{"compound": "BaIn2Se4", "space_group": "Fddd", "system": "interstitial Se, in the growth that favours it most", "method": "r²SCAN+rVV10 with HSE06 band edges", "defect formation energy at the valence band maximum (q = +2) [eV]": -0.20, "defect formation energy at the valence band maximum (q = +1) [eV]": 0.13, "defect formation energy at the valence band maximum (q = 0) [eV]": 0.63, "defect formation energy at the valence band maximum (q = -1) [eV]": 2.63, "defect formation energy at the valence band maximum (q = -2) [eV]": 4.10}